Computed values

crystal & symmetry & system & functional & result \\
\hline
Ni3InN & P63/mmc & - & DFT (r2SCAN) & density 8.71 g/cm³; energy above competing phases 249 meV/atom; cohesive energy 4.12 eV/atom; states at Fermi level 0.56 per eV per atom \\
BaBiNO$_5$ & Cm & (041) slab & DFT (r2SCAN) & surface energy 0.40 J/m² \\
Cr$_3$O$_5$ & Cmcm & (023) slab & DFT (r2SCAN) & work function 4.89 eV \\
B$_2$MoOs & Imm2 & - & DFT-PBEsol & volume 10.6 Å³ per atom \\
As$_3$GaHf$_2$ & P-4m2 & - & r²SCAN+rVV10 & bulk modulus 123 GPa \\
O$_5$STi & P4/n & - & r²SCAN+U+rVV10 & net magnetic moment 0.00 μB per atom \\
Al$_2$MgSe$_4$ & R-3m & - & r²SCANh & calculated least direct gap 2.29 eV; calculated band gap with spin-orbit coupling 2.16 eV; density 3.81 g/cm³; energy above competing phases 29 meV/atom \\
GeHfO$_6$Sr$_2$ & I4/m & elements: Ge and Hf & hybrid DFT (HSE06) & energy of the cheapest swap of Ge and Hf 1.17 eV \\
ErNiSc & I4$_1$/amd & - & DFT (r2SCAN) & volume 19.9 Å³ per atom \\
Cd5Al6O14 & Cmc21 & - & DFT (r2SCAN) & density 5.07 g/cm³; energy above competing phases 44 meV/atom; cohesive energy 5.11 eV/atom \\
Ba$_2$O$_6$TcY & Fm-3m & - & DFT (r2SCAN) & calculated band gap 0.00 eV \\
Be$_3$Cu$_{13}$Ge$_2$ & P-6m2 & - & DFT (r2SCAN) & density 8.12 g/cm³; energy above competing phases 55 meV/atom; cohesive energy 3.86 eV/atom; states at Fermi level 0.31 per eV per atom \\